According to r²SCAN, tetragonal Ge3Ir4Y2Zr (P-4m2, tetragonal) has a real part of the dielectric constant at a wavelength of 633 nm of 8.4 and an imaginary part of the dielectric function at 633 nm of 14. According to r²SCAN, trigonal Ag25Bi3O18 (P-3, trigonal) has an E above hull of 0.0 meV atom⁻¹, an energy of cohesion of 3.17 eV atom⁻¹, a theoretical density of 8.21 g/cm3 and a DFT+SOC formation energy of -0.319 eV atom⁻¹. At the r²SCAN level, rhombohedral Al7Ca3Ni2 (R-3m, rhombohedral) shows a reflectance trough wavelength of 520 nm and a dip reflectance of 50 %. At the r2SCAN+rVV10 level, C13H12N2O5 (P-1) shows an effective mass of electrons at an angle of 3° to the crystallographic c axis of 2.4 m₀ and an electron effective mass me* at 22° to [11−1] of 29 m₀. At the r²SCAN level, PtZnGa (P4/nmm) shows a plasma frequency of 7.69 eV, a Fermi-surface rms average of vF of 10.4 ×10⁵ m/s, a ρλ of 9.08 ×10⁻¹⁶ Ω m², a lowest free-carrier plasma energy of 7.14 eV, a maximum Drude plasma frequency of 7.95 eV and a ρλ along the most favorable axis of 8.44 ×10⁻¹⁶ Ω m². At the r2SCAN shifted to the HSE06 gap level, trigonal CoH8Li2Pr (P-3m1, trigonal) shows a static index of refraction (electronic only) of 2.27, an electronic dielectric constant of 5.16, an index of refraction at 589 nm of 2.43, an optical birefringence (λ → ∞) of 0.047, a birefringence Δn at 589 nm of 0.016 and an optical absorption edge at 1 μm⁻¹ (direct transitions only) of 2.92 eV. At the r2SCAN+rVV10 level, C4H10DyN3O12 (P-1) shows a bulk elastic modulus of 25 GPa. At the r²SCAN level, tetragonal GaHf2Pt9 (P4/mmm, tetragonal) shows an interband imaginary permittivity ε″ at 3 eV of 24 and an interband imaginary permittivity ε″ at 5 eV of 11.